Calculated properties

formula & symmetry & lab value & theory & remark & E_form [eV/atom] \\
\hline
Sr2NH (strontium nitride hydride) & R-3m, no. 166 & - & PET-MAD-S 1.6 (machine-learned potential) & - & -0.8 \\
ordered Ge0.25Si0.75O2 & P3m1, no. 156 & - & DFT-PBE & doubtful: it includes the strain energy of another functional's geometry & -2.4 \\
ordered In0.75Ga0.25N & P-43m, no. 215 & - & DFT-PBEsol & - & -0.1 \\
TlAg2PS4 & I-42m, no. 121 & - & DFT-PBE & - & -0.3 \\
KTlCl2 & P-3m1, no. 164 & - & DFT-PBE & - & -1.5 \\
ordered Ga0.8Al0.2P0.4As0.6 & I-4m2, no. 119 & - & DFT-r2SCAN & - & -0.5 \\
ZrSnO4 & C2 & - & DFT-PBEsol & - & -2.3 \\
Ca2WReO6 & Fm-3m, no. 225 & - & DFT-PBEsol & - & -2.2 \\
Rb4TiSe4 & P-43m, no. 215 & - & DFT-PBE & doubtful: it includes the strain energy of another functional's geometry & -1.2 \\
Sr2TiSnO6 & I4/m, no. 87 & - & SCAN & doubtful: it includes the strain energy of another functional's geometry & -3.0 \\
Fe4Co3Ni & P4/mmm, no. 123 & - & DFT-PBEsol & doubtful: it includes the strain energy of another functional's geometry & 0.0 \\
delta-Ni2Al3 & P-3m1 & formation enthalpy -67.5 kcal/mol (298 K) & DFT-PBEsol & - & -0.6 \\
BaNi9Si4 & I4/mcm, no. 140 & - & DFT-PBE & - & -0.5 \\
Cs2Zn3CrP4 & C222, no. 21 & - & DFT-PBE & - & -0.4 \\
wurtzite indium monophosphide & P6_3mc, no. 186 & InP (F-43m): formation enthalpy -88.7 kJ/mol (298 K) & DFT-PBEsol & - & -0.2 \\
Ag3Cu3N2 & P-4m2, no. 115 & - & PET-OMat-S (machine-learned potential) & - & 0.5 \\